r²SCAN predicts that LuRu$_{2}$Si$_{2}$ [I4/mmm] has a width of the photon-energy interval showing hyperbolic behaviour of 0.00 eV, a chroma in the L*a*b* color space of 7, a lightness L* of 74, an a* (+ red, − green) of -2, a CIE 1976 colour parameter b* of 6 and a minimum ħω_p over polarizations of 4.31 eV.
r²SCAN predicts that TlBiF4 [R-3m] has a V/N of 18.3 Å³ per atom.
r2SCAN+rVV10, for the best-conducting or the mean polarisation gives ScPtZn [Pnma] (remark: above a zero of ε1 at 3.43 eV that is too damped to count) a lowest plasmon energy for the most conductive or the average polarisation of 12.74 eV.
HSE06 gives CaAl4O7 [C2/c] a calculated band gap E$_{g}$ of 5.87 eV.